Simulation summary

NbSeS in R3m by r2SCAN+rVV10 → effective mass of electrons 3.50 mₑ